compound, space group, functional, remark, energy relative to the Cmcm order [meV/atom]
CuInTlCl₂Br₂, "I4mm, No. 107", HSE06, doubtful: it includes the strain energy of another functional's geometry, -5.059
AlScBa₃O₆, "I4mm, No. 107", rigid-ion Morse (force field), -, 28.57